{"compound": "amorphous InZnO_x (In/Zn = 2/1)", "system": "In atom (bonded to 6 O; 2.95 Å from the defect) at interstitial H (charge -1; as a hydroxyl; nearest metals In at 2.2 Å, In at 2.5 Å, Zn at 2.5 Å, In at 2.9 Å and Zn at 3.2 Å)", "method": "DFT-r2SCAN", "remark": "not checked against measurements; a learned potential made the glass; it may ionize in a larger cell; metals trap two of the electrons, and in HSE06 such forms are almost never as stable as charge +1; without the cell's charged background, about 0.2 eV higher per unit of positive charge; with the core hole its sign may differ", "initial-state In 1s binding-energy shift (relative to its element's mean in the defect-free film) [eV]": -0.28, "initial-state In 1s binding-energy shift (relative to the same atom without the defect) [eV]": 0.24}
{"compound": "a-In–Ga–Zn–O with cation ratio In:Ga:Zn = 2:3:1", "system": "In atom (bonded to 6 O; 2.87 Å from the defect) at interstitial H (charge +1; as a hydroxyl; nearest metals Ga at 2.5 Å, In at 2.6 Å, Ga at 2.7 Å, In at 2.9 Å and Ga at 2.9 Å)", "method": "DFT-r2SCAN", "remark": "not checked against measurements; a learned potential made the glass; without the cell's charged background, about 0.2 eV higher per unit of positive charge; with the core hole its sign may differ", "initial-state In 1s binding-energy shift (relative to its element's mean in the defect-free film) [eV]": 0.06, "initial-state In 1s binding-energy shift (relative to the same atom without the defect) [eV]": -0.05}